First-principles data

HSE06 hybrid DFT predicts that Te replacing As (Te_As) (site 2 of 2) in ordered InAs0.75Sb0.25 (P-4m2, No. 115) (1 in 12) has a theoretical occupied-unoccupied gap of 0.000 eV. vdW-DF-cx predicts that Hf replacing Y (Hf_Y) in NaYPO4F (C2/m, No. 12) (1 in 4) has a net spin magnetic moment per cell of 1 Bohr magnetons. DFT (PBEsol) gives a RaAg2SiSe4(001) slab (I222, No. 23) (8.4 Å film) an electron affinity of 3.60 eV. r2SCAN meta-GGA predicts that an Y2ScAlO6(010) slab (P2_1/c, No. 14) (8.3 Å film) has an electron affinity of 2.30 eV. MACE-MPA-0 (machine-learned potential) gives VNiGa2 (P4/mmm, No. 123) (remark: without LO-TO splitting) a top zone-centre optical mode of 202 cm-1. vdW-DF-C09 gives Hg substituting for Zn (next to 4 Ir and 6 Zn) in LaIr4Zn8 (C2/m) (1 in 16) a density of electronic states g(E) within roughly 0.4 eV on either side of the Fermi level of 0.412 states/eV per atom. r2SCAN+D4 gives an Au2Zn3(100) slab (Fdd2, No. 43) (4.6 Å film) (remark: doubtful) a work function of 4.57 eV. HSE06 hybrid DFT predicts that an YRuSn3(100) slab (I4mm, No. 107) (7.0 Å film) (remark: doubtful: the cell's symmetry or starting geometry may have kept it from a lower structure) has a work function of 4.21 eV.